| compound | symmetry | theory | result |
|---|---|---|---|
| Ti<sub>6</sub>CuGa | No. 123 | r²SCAN | D<sub>calc</sub> 5.46 g/cm3; formation energy with respect to competing phases 19 meV/atom; E<sub>coh</sub> 4.55 eV atom⁻¹; DOS at the Fermi level 0.78 per eV per atom |
| Fe<sub>3</sub>MoO<sub>6</sub> | No. 2 | r2SCAN+U | D<sub>calc</sub> 5.60 g/cm3; formation energy with respect to competing phases 27 meV/atom |
| Mn<sub>2</sub>TiO<sub>6</sub> | No. 4 | r²SCAN | D<sub>calc</sub> 4.83 g/cm3; formation energy with respect to competing phases 69 meV/atom; E<sub>coh</sub> 5.51 eV atom⁻¹ |
| Bi<sub>3</sub>TaO<sub>8</sub> | No. 2 | r²SCAN | D<sub>calc</sub> 8.97 g/cm3; formation energy with respect to competing phases 14 meV/atom; E<sub>coh</sub> 4.85 eV atom⁻¹ |